Computed values

[HSE] Ba2Co(OH)6 (P21/c): sizes of the largest moments within atomic spheres (Co) = 2.62 μB
[HSE] Tl2MoCl2F4 (C2/m): sizes of the largest moments within atomic spheres (Mo) = 1.05 μB
[HSE] MgV4O10 (Pm): sizes of the largest moments within atomic spheres (V) = 0.70 μB
[HSE] LiVO(CO3) (P21/c): sizes of the largest moments within atomic spheres (V) = 1.52 μB
[HSE] KAg2GeF8 (P-1): sizes of the largest moments within atomic spheres (Ag) = 0.30 μB, sizes of the largest moments within atomic spheres (F) = 0.17 μB
[HSE] Y2W2O7 (C2/m): sizes of the largest moments within atomic spheres (W) = 1.38 μB
[HSE] TiNb4Te8 (P63/mmc): sizes of the largest moments within atomic spheres (Ti) = 0.88 μB
[HSE] CsGdCoO3 (Cmcm): sizes of the largest moments within atomic spheres (Gd) = 6.87 μB, sizes of the largest moments within atomic spheres (Co) = 2.43 μB, sizes of the largest moments within atomic spheres (O) = 0.13 μB